Simulation summary

RPBE run on ordered ZnSe0.8S0.2(11-20) surface [R3m, no. 160] (remark: relaxed again to a volume 9% larger than its try's) finished: DFT-RPBE adsorption energy E_ads of H = 1.74 eV
DFT-r2SCAN run on Nb4MoSn2Si(1 0 0) surface [I4/mcm, no. 140] finished: work function = 4.27 eV